{"compound": "AgZrMg", "space_group": "P4/nmm", "method": "r2SCAN+SOC", "formation energy [eV per atom]": -0.14}
{"compound": "HfCaK2S4", "space_group": "P2/m", "method": "PET-OMat-S (machine-learned potential)", "formation energy [eV per atom]": -1.65}
{"compound": "Pb3Si2C3", "space_group": "Fmm2", "method": "r2SCAN+SOC", "formation energy [eV per atom]": 0.74}
{"compound": "BeRbK3As2", "space_group": "R3m", "method": "SevenNet-0 (machine-learned potential)", "formation energy [eV per atom]": -0.41}
{"compound": "Cu3ScY2O6", "space_group": "C2/m", "method": "WC", "remark": "doubtful: it includes the strain energy of another functional's geometry", "formation energy [eV per atom]": -2.41}
{"compound": "Si4CGe3", "space_group": "P-4m2", "method": "r²SCAN", "formation energy [eV per atom]": 0.24}
{"compound": "SnCa3Te4", "space_group": "I-42m", "method": "HSE06", "formation energy [eV per atom]": -1.18}
{"compound": "CdLiN", "space_group": "R3m", "method": "PBEsol", "formation energy [eV per atom]": -0.26}